First-principles data

## Mo in Im-3m, Cl-S pair (Cl on Mo's site and S on Mo's site), 108-site supercell, 4.49 Å apart, on lattice sites 4.46 Å apart, sharing 1 host neighbour
r2SCAN results
remark: this method missed its lab check on indium's pairs in Cu and Ag; may not be converged with the k-mesh
pair binding energy (positive when binding is favorable): -0.022 eV

## copper in Fm-3m, Ge_Cu + O_i defect complex, pair at 1.87 Å in a cell of 108 lattice sites, no bridging host atoms, 5 Cu in the first shell of O
r2SCAN results
remark: not checked against measurements
pair binding energy (positive when binding is favorable): -0.115 eV

## Ru in P63/mmc, Ti-H pair (Ti on Ru's site and interstitial H), 96-site supercell, 4.28 Å apart, sharing 1 host neighbour, H beside 6 Ru
PBEsol on rescaled r2SCAN geometries results
remark: not checked against measurements
pair binding energy (positive when binding is favorable): -0.006 eV